- ordered Ga<sub>0.5</sub>Al<sub>0.5</sub>P (space group Cm, monoclinic), -1.2% uniaxial strain parallel to [010]: mBJ (remark: doubtful: the k-points may have missed a band edge, or a crossing of bands) conduction-band effective mass 0.38 m₀